Calculated properties

Task: estimate the transition-state theory on rev-vdW-DF2//r²SCAN+rVV10 result for the reaction SH* → S* + H* (decomposition of an adsorbed fragment; the group's H moves to a surface Ge atom that is two bonds from its site, and its S atom bonds to a surface Ge atom that is bonded to its site) at the two atoms of one dimer (Ge-SH and Ge-H) on otherwise clean Ge(001)-2×1 (2.56 nm² cell) (remark: r2SCAN+rVV10 missed its lab check on barriers; may be too high, as neighbouring dimers tilt alike at a saddle; this method's largest rise lies between other states).
Answer: log k (base 10, s⁻¹), 300 °C 3.0, log k (base 10, s⁻¹), 400 °C 4.4 and log k (base 10, s⁻¹), 500 °C 5.4

Q: What does optB88-vdW//rev-vdW-DF2 give for the elementary step CH3CH2I* → CH2CH2I* + H* on Br-covered Mo(110) with 5.3 preadsorbed Br atoms per nm² (1.12 nm² cell) (remark: the same calculation in rev-vdW-DF2 missed its lab check on clean surfaces' barriers; the layer rearranges into a higher form than its reference, and a lower one may exist; any barrier to entering the layer is left out; the saddle is mainly another motion than the bond's breaking; further bonds break past the saddle)?
A: The transition-state energy relative to the gas-phase reactant is -0.63 eV.

Q: What does r²SCAN+rVV10//rev-vdW-DF2 give for Ir(hfac)(CO)2 adsorbed on Ir(111) precovered with 7.4 Si per nm² (1.61 nm² cell, hfac: hexafluoroacetylacetonate) (remark: the same calculation in rev-vdW-DF2 missed its lab check on clean surfaces; the surface itself rearranges)?
A: The binding energy to the surface (negative if bound) is -4.37 eV and the change in adsorption energy relative to the clean surface (positive = weaker binding) is -0.76 eV.

Q: What does PBEsol ΔSCF on r²SCAN+rVV10 geometries give for a C atom (in C2H5; bonded to 3 H and C, and to Co of the surface) of the adsorbed product of the step ZnEt* → Zn* + Et* (earlier: ZnEt2 dissociates at its bond to Et) on bare Co(0001) (coverage 1.19 per nm²) (remark: not checked against measurements; the product may have lower forms)?
A: The ΔBE (C 1s, adsorbate-free surface WF added) vs. C bonded to 3 H and C in DEZn gas is -0.55 eV.

Task: estimate the LDA result for ZrO2:V,N (antipolar Pbca, V = 3.12% of cations, N = 1.56% of anions) (stress-free, one quasi-random Zr31VO63N cell) (remark: not checked against measurements).
Answer: shortest pseudocubic lattice parameter 4.975 Å, intermediate-length cell edge in the pseudocubic setting 5.022 Å and maximum pseudocubic lattice parameter 5.203 Å

Task: estimate the r2SCAN result for an O atom (bonded to 4 In at 2.05 to 2.47 Å) (the higher in coupling of 2 such) in amorphous In-Zn oxide (In:Zn = 5:1) (defect-free, quenched sample 7) (remark: such values missed their lab check; a learned potential made the glass).
Answer: ¹⁷O quadrupolar coupling constant C_Q -3.29 MHz and electric field gradient asymmetry parameter 0.75

Task: estimate the PBEsol (partly with r²SCAN force constants) + T-matrix and Boltzmann transport result for the Mg interstitial (Mg_i) in rutile GeO2 (charge +2, no free-carrier scattering, 1e20 defects/cm³) (remark: the same calculation in r2SCAN missed its lab check on dopants that give free carriers; the defect's scattering is probably a little low).
Answer: κ_lat perpendicular to c at 300 K 22.7 W/(m K) and lattice contribution to the thermal conductivity in the c direction at 300 K 43.2 W/(m K)

Task: estimate the HSE06 result for a defect pair of a Mg dopant on a Si site and the O interstitial (Mg_Si–O_i) in 4H-CSi (4H polytype, charge -1, spin 1/2, on the quasi-cubic site of Si, about Cs symmetry, nucleus: Si with 4 C at 1.85 to 1.89 Å, 4.46 Å from the atom with the most spin, mean of 2 alike) (remark: the isotropic part lacks core polarization).
Answer: isotropic HFCC of ²⁹Si -11.0 MHz and anisotropic HF interaction constant b for ²⁹Si (defined by A∥ = a + 2b) -1.47 MHz

Q: What does PBE0-D3(BJ)/SMD//B3LYP-D4 give for the aqueous cleavage of the Ti-O bond of Ti(OH)3-OSi(OH)3 (a cluster model of a silicate of Ti) by OH⁻ (3 further explicit waters, etchant at 1 mol/L, hydrolysis) (remark: this method missed its lab check; the change with temperature is unreliable; the vibrations don't confirm a saddle; the metal has fewer neighbors than in many solids, so may react far more easily than its film; the metal may hold too few waters; ωB97M-V's barriers on metals are below measured ones; forms with a further bridge, which can be much lower, were left out)?
A: The log10(k_Eyring/s⁻¹) per bond at 80 °C with 1 mol/L etchant is 7.1.

Task: estimate the ωB97X-D3(BJ) result for Al(N(CH3)2)3 + O → Al(CH3NCH2)(N(CH3)2)2 + OH (gas-phase abstraction).
Answer: length of the reacting C–H bond in the first reactant 1.11 Å, Mayer bond order in reactant 1 of the C–H bond involved in the reaction 0.95, first reactant's Hirshfeld charge on aluminum 0.58 e and Hirshfeld atomic charge of the carbon at the reaction centre in the first reactant -0.07 e

Task: estimate the r²SCAN on HSE06 geometries result for an Y dopant on a Zr site (Y_Zr) in m-O2Zr (charge 0, spin 1/2, about C1 symmetry) (remark: a lower, rearranged state exists).
Answer: total spin population on the O atoms 1.05 electrons, total spin population on the Y atoms -0.01 electrons and total spin population on the Zr atoms -0.05 electrons

Task: estimate the r2SCAN result for a Ga atom (neighbours O at 1.86, 1.90, 1.94, 2.05 and 2.07 Å; nearest metal Ga at 2.77 Å; 2.53 Å from the defect) at interstitial H (charge +1; as a hydroxyl; nearest metals Ga at 2.5 Å, In at 2.6 Å, In at 2.7 Å, Ga at 2.9 Å and Zn at 3.0 Å) in amorphous In-Ga-Zn-O (In:Ga:Zn = 1:1:2) (remark: such values missed their lab check; a learned potential made the glass).
Answer: ⁷¹Ga quadrupole coupling constant (C_Q) 13.0 MHz and electric field gradient asymmetry parameter 0.73